DFT results

Calculations on CInMoTa (P-6m2) with GGA-PBEsol yield an elastic constant C33 of 301.1 GPa, an elastic constant C44 of 107.8 GPa, a Poisson's ratio (Hill average) of 0.274, a longitudinal speed of sound in a polycrystal of 5.300 km/s, a transverse speed of sound in a polycrystal of 2.959 km/s and an elastic Debye temperature of 398.9 K.
With GGA-PBEsol, we obtain for GeNi$_{3}$Si$_{2}$Ti$_{3}$ (P-62m) an elastic constant C33 of 283.1 GPa, an elastic constant C44 of 129.1 GPa, a Poisson's ratio (Hill average) of 0.275, a longitudinal speed of sound in a polycrystal of 7.003 km/s, a transverse speed of sound in a polycrystal of 3.902 km/s and an elastic Debye temperature of 549.4 K.
With HSE, we obtain for La$_{3}$S$_{2}$Te (P-3m1) an elastic constant C33 of 104.6 GPa, an elastic constant C44 of 59.16 GPa, a Poisson's ratio (Hill average) of 0.288, a longitudinal speed of sound in a polycrystal of 4.532 km/s, a transverse speed of sound in a polycrystal of 2.472 km/s and an elastic Debye temperature of 271.0 K.
Calculations on Br$_{6}$CsGeSb (P312) with DFT-LDA yield an elastic constant C33 of 7.14 GPa, an elastic constant C44 of 7.47 GPa, a Poisson's ratio (Hill average) of 0.367, a longitudinal speed of sound in a polycrystal of 1.771 km/s, a transverse speed of sound in a polycrystal of 0.811 km/s and an elastic Debye temperature of 81.19 K.
With r²SCAN, we obtain for Ag$_{2}$NiY$_{3}$ (P4/mmm) an elastic constant C33 of 115.2 GPa, an elastic constant C44 of 28.31 GPa, a Poisson's ratio (Hill average) of 0.331, a longitudinal speed of sound in a polycrystal of 4.146 km/s, a transverse speed of sound in a polycrystal of 2.083 km/s and an elastic Debye temperature of 247.4 K.
With rVV10, we obtain for S$_{4}$Te$_{2}$Ti$_{3}$ (P-3m1) an elastic constant C33 of 45.83 GPa, an elastic constant C44 of 10.95 GPa and a Poisson's ratio (Hill average) of 0.261.
With LC-ωPBE, we obtain for Cd$_{3}$MgS$_{3}$Te (R3m) an elastic constant C33 of 97.86 GPa, an elastic constant C44 of 16.53 GPa, a Poisson's ratio (Hill average) of 0.360, a longitudinal speed of sound in a polycrystal of 4.310 km/s, a transverse speed of sound in a polycrystal of 2.014 km/s and an elastic Debye temperature of 227.7 K.
Calculations on AuCs$_{5}$O$_{2}$S (P4/mmm) with DFT-LDA yield an elastic constant C33 of 65.45 GPa, an elastic constant C44 of 5.13 GPa, a Poisson's ratio (Hill average) of 0.354, a longitudinal speed of sound in a polycrystal of 2.765 km/s, a transverse speed of sound in a polycrystal of 1.315 km/s and an elastic Debye temperature of 136.6 K.
With DFT-LDA, we obtain for Rb4TeSe (P4/mmm) an elastic constant C33 of 26.67 GPa, an elastic constant C44 of 6.05 GPa, a Poisson's ratio (Hill average) of 0.326, a longitudinal speed of sound in a polycrystal of 2.671 km/s, a transverse speed of sound in a polycrystal of 1.358 km/s and an elastic Debye temperature of 129.2 K.
With GGA-PBEsol, we obtain for CoGe$_{2}$Si$_{2}$Ti (R3m) an elastic constant C33 of 281.8 GPa, an elastic constant C44 of 106.3 GPa, a Drude plasma energy (mean over directions) of 3.729 eV, a Drude plasma energy (in the basal plane) of 3.610 eV, a Drude plasma energy (along c) of 3.957 eV and a resistivity times mean free path, ρλ (mean over directions) of 17.60 10⁻¹⁶ Ω m².
Calculations on AgIn$_{5}$La (P4/mmm) with HSEsol yield an elastic constant C33 of 106.1 GPa, an elastic constant C44 of 18.90 GPa, a Poisson's ratio (Hill average) of 0.315, a longitudinal speed of sound in a polycrystal of 3.491 km/s, a transverse speed of sound in a polycrystal of 1.815 km/s and an elastic Debye temperature of 206.9 K.
Calculations on AgCu5 (P4/mmm) with GGA-PBEsol yield an elastic constant C33 of 175.0 GPa, an elastic constant C44 of 81.02 GPa, a Poisson's ratio (Hill average) of 0.356, a longitudinal speed of sound in a polycrystal of 4.812 km/s, a transverse speed of sound in a polycrystal of 2.274 km/s and an elastic Debye temperature of 330.4 K.